Calculated properties

gaseous ZrF2Cl, name: chlorodifluorozirconium
functional: G0W0@ωB97X-D3(BJ)//ωB97X-D3(BJ)
remark: not checked against measurements
ionization energy of occupied level 1, counted from the highest, degenerate levels grouped: 8.1 eV
ionization energy of occupied level 2, counted from the highest, degenerate levels grouped: 12.4 eV
ionization energy of occupied level 3, counted from the highest, degenerate levels grouped: 13.1 eV
ionization energy of occupied level 4, counted from the highest, degenerate levels grouped: 15.1 eV
ionization energy of occupied level 5, counted from the highest, degenerate levels grouped: 15.4 eV
ionization energy of occupied level 6, counted from the highest, degenerate levels grouped: 16.0 eV

free-standing Hf0.5Zr0.5O2 slab (parent phase: polar orthorhombic Pca21, orientation: (001), cation layers: 6), polar axis c, Hf and Zr in alternate planes, 1×2 cell, with 2 × (OH⁻ added on the positive face and H⁺ added on the negative face), doped with 1 Zn for Hf and 1 O vacancy per 53 Å² cell, dopants in the outermost cation layer at the polarization's negative face
functional: one-shot HSE06 on r2SCAN+rVV10 orbitals and geometries
remark: the same calculation in r2SCAN+rVV10 missed its lab check; includes a lasting rearrangement of the host; the doped film is only metastable with the dopants in the middle; includes a rearrangement of a face with the dopants in the middle
segregation energy from the film center, negative if favorable: -1.165 eV per Zn

CH3 adsorbed on the Al-terminated (110) face of Al3Ti after preadsorption of 5.7 Al(CH3) species per nm², 1.4 nm² cell
functional: r2SCAN+rVV10//rev-vdW-DF2
remark: the same calculation in rev-vdW-DF2 missed its lab check on clean surfaces; the layer rearranges into a lower form than its reference; the search may have missed a lower arrangement of the layer
E_ads (negative if bound): -1.90 eV
change in adsorption energy relative to the clean surface (positive = weaker binding): -0.14 eV

Si_2Ge≡Ge• dangling bond with added F, near the SiO2/relaxed Si0.5Ge0.5(001) interface, 0.9 Å into the Si0.5Ge0.5 from interface 1
functional: HISS
remark: one site in one model; shallow levels aren't counted; a lower structure may be missing
stable charge state q for EF anywhere in the Si0.5Ge0.5 band gap: 0.00 e

Cl-terminated Si(111) (one Cl per surface Si atom), etch step (*Si)3SiCl + H2O(g) → (*Si)2SiCl(OH) + *SiH (H2O breaking the Si-Si back bond), 1.15 nm² cell
functional: RPBE//r2SCAN+rVV10
remark: r2SCAN+rVV10 missed its lab check on barriers
activation energy from the adsorbed state: 2.80 eV
ETS (relative to separated reactants): 2.86 eV
reverse activation energy: 1.63 eV
overall reaction barrier, taken as the greatest climb from any state to one after it: 2.86 eV

amorphous Ga-Zn oxide (Ga:Zn = 1:2), O atom (bonded to 2 Ga and 1 Zn; 2.85 Å from the defect) at interstitial H (charge -1; as H on metal; nearest metals Zn at 1.7 Å, Ga at 1.8 Å, Ga at 2.7 Å, Zn at 2.8 Å and Zn at 3.0 Å)
functional: r2SCAN
remark: such values missed their lab check; a learned potential made the glass; usually not the lowest form at this charge; includes a lasting rearrangement of the glass
¹⁷O QCC (C_Q): 5.93 MHz
asymmetry parameter of the nuclear quadrupole interaction: 0.47

surface reaction CH2C(O)CHC(O)O* + O* ⟶ CHC(O)CHC(O)O* + OH* on the Rh(100) slab
functional: r2SCAN+rVV10//rev-vdW-DF2
remark: the same calculation in rev-vdW-DF2 missed its lab check
activation barrier with respect to the separately adsorbed reactants: 1.46 eV

amorphous In-Zn oxide (In:Zn = 1:5), O atom (bonded to 4 Zn; 2.99 Å from the defect) at interstitial H (charge -1; as H on metal; nearest metals Zn at 1.7 Å, In at 1.9 Å, Zn at 2.7 Å, Zn at 2.8 Å and Zn at 3.0 Å)
functional: HSE06 on r2SCAN geometries
remark: such values missed their lab check; a learned potential made the glass; usually not the lowest form at this charge; includes a lasting rearrangement of the glass
¹⁷O QCC (C_Q): 2.76 MHz

hydroxylated α-Al2O3(0001) slab carrying 15.3 bridging OH groups per square nanometer of surface, Zr atom (in C9H24N3Zr; bonded to 3 N, and to 3 O of the surface) of the adsorbed product of the step O-H* + Zr(NEtMe)4 → O-Zr(NEtMe)3* + HNEtMe, coverage 0.73 per nm²
functional: PBEsol ΔSCF on r2SCAN+rVV10 geometries
remark: its lab check passed, but had no case like this; its calibration, in a metal, may not carry over; the product may have lower forms; less sure for a transition metal in a compound
BE(Zr 3d5/2) relative to E_vac of the surface prior to adsorption (single-line experimental calibration): 184.10 eV

a-In–Ga–Zn–O with cation ratio In:Ga:Zn = 5:1:6, O atom (bonded to 3 In; to 3 In and 1 Zn without the defect; 2.77 Å from the defect) at an O vacancy holding one H (charge +1; as H on metal; the missing O was bonded to 3 In and 1 Zn; nearest metals Zn at 2.0 Å, In at 2.3 Å, In at 2.4 Å, In at 2.8 Å and In at 2.8 Å)
functional: r2SCAN
remark: such values missed their lab check; a learned potential made the glass
¹⁷O QCC (C_Q): 4.49 MHz
asymmetry parameter of the nuclear quadrupole interaction: 0.24

α-quartz SiO2 (P3221), Mg on Si's site next to interstitial Na, charge -1, atom: O with 1 Si at 1.56 Å, 1 Mg at 1.93 Å and 1 Na at 2.14 Å, 1.9 Å from the defect
functional: HSE06 ΔSCF on r2SCAN geometries
remark: such values missed their lab check
O 1s core-level shift relative to the perfect crystal: -3.12 eV

gas-phase Sc(N(CH3)2)3 + HI → Sc(N(CH3)2)2I + HN(CH3)2
functional: ωB97X-D3(BJ)
reaction entropy change ΔS at 298 K and a pressure of 1 bar: 31.4 J/(mol K)
reaction zero-point energy change ΔE_ZPE: 18.9 kJ mol⁻¹

amorphous HfAl2O5 network, one Ne atom, at one cell's bottleneck, centred 1.75 Å from the nearest atom of the undisturbed glass, closest contact Ne to Al 2.02 Å, at the transition state
functional: r2SCAN+rVV10
remark: a learned potential made the glass; bonds of the glass change; what the saddle joins is unconfirmed; the barrier is only a lower bound for its path
highest harmonic frequency of the guest (host atoms fixed): 480 cm^-1
ω_harm of the guest (2nd highest mode, fixed host): 300 cm^-1

P on Se's site in free-standing monolayer WSe2 (2H) under 2% biaxial compression
functional: r2SCAN+rVV10
remark: depends on the cell's size; a carrier spreads over the cell; such values missed their lab check
(0/-) acceptor level above the valence band: 0.44 eV
(0/-) acceptor level below the conduction band: 1.32 eV
(0/-1) charge transition level relative to the vacuum level: -4.82 eV

polar-oriented GaN with Si3N4 overlayers, N atom (bonded to 3 Si at 1.71 to 1.78 Å; 4.8 Å from the defect's centre; 5.3 Å into the amorphous Si3N4 from the interface at the N face (000-1) of GaN) at an N vacancy (charge 0; spin moment 1 μB; 5.1 Å into the amorphous Si3N4 from the interface at the Ga face (0001) of GaN) in a stack
functional: r2SCAN ΔSCF on HSE06 geometries
remark: atoms' shifts narrowly missed their lab check; one small model of the interface; the mean of any spin-split line; includes a wider rearrangement of the stack; atoms move off their sites; a lower structure may be missing
EB(N 1s, with defect) − EB(N 1s, same atom without defect): -0.26 eV

α-Ga2O3 (R-3c), B on Ga's site, neutral, B relaxed off the site
functional: PBEsol (partly with r2SCAN force constants) + T-matrix
remark: not checked against measurements; the change in the bonds probably reaches beyond the atoms calculated
lowest resonance frequency of phonon scattering from scattering phase shifts, sharp and broad resonances alike: 3.2 THz